Simulation summary

crystal	symmetry	case	method	remark	surface energy γ [J/m2]
cobalt gallium germanide Co2GaGe	Fm-3m	(1 1 0) facet, 6.1 Å slab	GGA-PBEsol	-	1.2
magnesium silver germanide Mg4Ag3Ge	R-3m	(11-20) facet, 7.0 Å slab	SevenNet-l3i5 (machine-learned potential)	-	0.6
AlB2PAs2	Imm2	(100) surface, 8.8 Å film	r²SCAN	-	1.1
CaRhBi	Pnma	(010) surface, 7.0 Å film	GGA-PBEsol	-	1.0
barium zinc oxide BaZnO2	Pnma	(1 0 0) facet, 14.9 Å slab	PET-OMAD-S (machine-learned potential)	-	1.0
NiAl12	Im-3	(001) surface, 11.2 Å film	DFT-LDA	doubtful: it includes the strain energy of another functional's geometry	1.1
Mg-La-In compound Mg2La3In4	C2/m	(0 1 0) facet, 5.0 Å slab	r²SCAN+D3(BJ)	doubtful: it includes the strain energy of another functional's geometry	1.1
Na5Cl4Br (1 1 0) surface	C2/m	3.8 Å slab	r²SCAN+D4	-	0.4